DFT results

Formula  Space group  System  Functional  Calculated bandgap of the PV cell absorber [eV]
Zn3BeO4  I-42m  light: 220, lifetime: 1, gap: HSE06, bands: semilocal  HSE06, without spin-orbit coupling  3.38